Formula; Symmetry; System; Theory; Density of states within about 0.2 eV of the Fermi level [states/eV per atom]; Energy relative to the unstrained cell [meV/atom]; Mean in-plane stress, positive in tension [GPa]
ordered Hf0.75Zr0.25N; I4/mmm; biaxially strained by -1.2% in the (110) plane; PBE; 0.302; 5.828; -6.443